Computed values

We ran phonons at Γ and the response to a field (r2SCAN) on Li2HfTiRh2GeSi (R3m) (temperature: 900, bands: hse06, carriers: holes, doping: 19) and found that its static dielectric constant used in AMSET is 28.4 and its effective polar optical phonon energy is 33 meV. We ran phonons at Γ and the response to a field (r2SCAN) on Pd3SnO8 (Pmn2_1) and found that its static dielectric constant used in AMSET is 18.5 and its effective polar optical phonon energy is 57 meV. We ran phonons at Γ and the response to a field (r2SCAN) on MgGa2SiAs4 (I-42m) and found that its static dielectric constant used in AMSET is 12.5 and its effective polar optical phonon energy is 36 meV. When LiZr2RhIrCuSn2 (R3m) (temperature: 600, bands: hse06, carriers: holes, doping: 19) is calculated with phonons at Γ and the response to a field (r2SCAN+rVV10), the static dielectric constant used in AMSET is 36.7 and the effective polar optical phonon energy is 19 meV.